| Formula | Case | Theory | Remark | ²⁹Si a<sub>iso</sub> [MHz] | Anisotropic ²⁹Si hyperfine constant b (A∥ = a + 2b) [MHz] |
|---|---|---|---|---|---|
| 4H-SiC | substitutional Tc on the Si site, 4H polytype, charge 0, spin 1/2, on the quasi-cubic site of Si, about C1 symmetry, nucleus: Si with 4 C at 1.88 to 1.89 Å, 3.09 Å from the atom with the most spin, mean of 2 alike | DD-PBE0 on HSE06 geometries | the isotropic part lacks core polarization | -42.1 | -3.25 |